DFT results

CuAu-I ordered InGaAs2 in P-4m2, C on As's site next to C on As's site, an ordered alloy
functional: r²SCAN
E(d = 5.87 Å) − E(nearest pair) for q = -2 (lowest found): -0.08 eV
E(d = 5.92 Å) − E(nearest pair) for q = -2 (lowest found): -0.08 eV

sulvanite-type Cu<sub>3</sub>TaS<sub>4</sub>, W<sub>Ta</sub> center
functional: HSE06
(+/0) CTL above the VBM: 1.67 eV
(+/0) CTL below the CBM: 1.25 eV
(0/-) CTL above the VBM: 2.65 eV
(0/-) CTL below the CBM: 0.27 eV

Cd2OSe in I-42d, Co on Cd's site
functional: r²SCAN with HSE06 band edges
ZPL energy for hole capture by the 0 charge state: 0.63 eV
lattice relaxation energy for hole capture by the 0 charge state: 0.38 eV
mean phonon energy of the q → q + 1 hole-capture transition with q = 0: 45 meV
lower bound on the electron–phonon coupling strength (Huang–Rhys S) for hole capture at defect charge 0: 8.5
classical energy barrier for hole capture by multiphonon emission at charge 0: 0.04 eV

Cu<sub>2</sub>ZnSi<sub>0.375</sub>Ge<sub>0.625</sub>S<sub>4</sub> in Pmn2<sub>1</sub>, substitutionally disordered alloy
functional: r²SCAN
mean Si–S NN distance: 2.15 Å
mean Ge–S NN distance: 2.25 Å

La<sub>3</sub>Mo<sub>4</sub>O<sub>16</sub>F in P-1, O<sub>F</sub> center
functional: r²SCAN with HSE06 band edges
ZPL (e⁻ capture at q = 0): 3.18 eV
relaxation energy for electron capture in charge state 0: 1.68 eV
⟨ħω⟩ (e⁻ capture, initial q = 0): 51 meV
lower-bound estimate of the Huang–Rhys parameter S for electron trapping in charge state 0: 33.0
classical nonradiative multiphonon (NMP) barrier for electron capture in charge state 0: 0.33 eV
photoluminescence peak energy for radiative recombination of a conduction-band electron with the defect in charge state 0: 1.50 eV

lanthanum yttrium telluride (LaYTe<sub>3</sub>) in Cmcm, Mg<sub>Y</sub> center
functional: HSE06
(0/-) CTL above the VBM: 0.02 eV
(0/-) CTL below the CBM: 0.55 eV

magnesium zinc selenide (MgZnSe<sub>2</sub>) in Pna2<sub>1</sub>, Zn<sub>Se</sub> center, site 4a at 0.07 0.62 0.37
functional: r²SCAN+rVV10 with HSE06 band edges
remark: further charges may be stable
ZPL (e⁻ capture at q = +2): 1.69 eV
relaxation energy for electron capture in charge state +2: 0.81 eV
⟨ħω⟩ (e⁻ capture, initial q = +2): 16 meV
lower-bound estimate of the Huang–Rhys parameter S for electron trapping in charge state +2: 50.4
classical nonradiative multiphonon (NMP) barrier for electron capture in charge state +2: 0.24 eV
photoluminescence peak energy for radiative recombination of a conduction-band electron with the defect in charge state +2: 0.87 eV

magnesium tin fluoride (MgSnF<sub>4</sub>) in P-1, (1-10) face, terminated by a half-occupied layer of Sn<sub>2</sub>F<sub>2</sub> over F
functional: r²SCAN
mean tensile surface stress (τ<sub>11</sub> + τ<sub>22</sub>)/2: 0.4 N/m